Simulation summary

Tl₃MnIn₃I₈ (R-3m)
functional: r2SCAN+U+rVV10
heat of formation: -0.61 eV/atom

Ti₂MoB₆ (P6/mmm)
functional: r2SCAN
shear modulus of elasticity: 241 GPa
elastic modulus: 563 GPa
Poisson's coefficient ν: 0.17
density: 5.55 g/cm3
bulk modulus B: 280 GPa
universal anisotropy factor AU: 0.16

GaHf₄S₈ (R-3m)
functional: r2SCAN
shear modulus of elasticity: 23.3 GPa
elastic modulus: 54.0 GPa
Poisson's coefficient ν: 0.16
density: 5.44 g/cm3
bulk modulus B: 16.6 GPa
universal anisotropy factor AU: 5.6

(NH4)4(CO3)(HCO3)2·H2O (Fmm2)
functional: r2SCAN+rVV10
main component Vzz of the EFG tensor at N: -0.28 ×10²¹ V/m²
EFG asymmetry (N): 0.53
absolute value of the nuclear quadrupole coupling constant of nitrogen: 0.137 MHz
max. NQR freq. (N): 0.121 MHz

TlErMo₂O₈ (P-3m1)
functional: r2SCAN shifted to the HSE06 gap
refractive index at 589 nm (E ⊥ c): 1.93
refractive index for 589 nm light polarised parallel to the c-axis: 1.96

BaLa2MnSe5 (I4/mcm)
functional: r2SCAN+rVV10
effective mass of holes in the a–b plane: 1.8 m_e
hole effective mass along the c axis: 1.4 m_e

MgPdCm₂O₆ (P2₁/c)
functional: r2SCAN
cell volume per atom: 12.0 Å³/atom

Sc₃Ni₆Ge₂ (Im-3m)
functional: r2SCAN
imaginary part of the interband dielectric function at 3 eV: 11
imaginary part of the interband dielectric function at 5 eV: 6.7

RaTe₂O₆ (Cmcm)
functional: r2SCAN shifted to the HSE06 gap
refractive index extrapolated to infinite wavelength: 2.00
clamped-ion dielectric permittivity ε(∞): 4.02
index of refraction at 589 nm: 2.05
birefringence Δn at long wavelengths: 0.101
optical anisotropy Δn (589 nm): 0.117
Abbe coefficient: 27

Gd₂TeO₆ (P2₁2₁2₁)
functional: r2SCAN
electron effective mass: 0.67 m_e

Sr₂AmVO₆ (Fm-3m)
functional: r2SCAN
absolute value of the nuclear quadrupole coupling constant of vanadium: 2.73 MHz
max. NQR freq. (V): 0.584 MHz
main component Vzz of the EFG tensor at O: 1.43 ×10²¹ V/m²
EFG asymmetry (O): 0.00
absolute value of the nuclear quadrupole coupling constant of oxygen: 0.882 MHz
max. NQR freq. (O): 0.265 MHz

Rh₄Zn₃Ga (P4/mmm)
functional: r2SCAN
cell volume per atom: 13.3 Å³/atom

CsPdRu₂O₈ (C2/m)
functional: r2SCAN
cell volume per atom: 16.9 Å³/atom

TbMn4Al8 (I4/mmm)
functional: r2SCAN
total mag. moment w/o 4f contribution: 0.00 μB per formula unit

Mg8Pd2Ga (Cm)
functional: r2SCAN
⟨V_Bader⟩(Mg): 7.9 Å³
⟨V_Bader⟩(Pd): 50.6 Å³
⟨V_Bader⟩(Ga): 47.4 Å³

CaCo₄B₄ (P4₂/n)
functional: r2SCAN
volume dependence of the magnetic moment, ∂ln m/∂ln V: 6.88
bulk modulus B: 204 GPa

MnCrF₅ (C2/c)
functional: r2SCAN+U
magnetization M: 1.14 μ_B/atom

Pb₂NpTeO₈ (P2₁/c)
functional: r2SCAN
VB1–VB2 splitting in the spin channel of the VBM: 0.00 eV
absolute energy difference between the majority- and minority-spin VBMs: 0.24 eV

BaPd2SnAs (I4/mmm)
functional: r2SCAN
density of states at the Fermi energy including spin-orbit interaction: 0.36 per eV per atom

MnAgZn (P4/nmm)
functional: r2SCAN
shortest Mn–Zn bond length: 2.67 angstrom
shortest Ag–Zn bond length: 2.74 angstrom

orthorhombic Ti₆Sn₅
functional: r2SCAN
elastic constant C11: 207 GPa
elastic constant C12: 62.3 GPa
elastic constant C13: 64.9 GPa
elastic constant C22: 188 GPa
elastic constant C23: 79.3 GPa
elastic constant C33: 163 GPa

Pd₂B (Pnnm)
functional: r2SCAN
DOS at EF: 0.26 per eV per atom

KAmBr₃ (Cmcm)
functional: HSE06
computed band gap Eg: 2.13 eV

RbFe₂Se₃ (Cmcm)
functional: HSE06
computed minimum direct band gap: 2.17 eV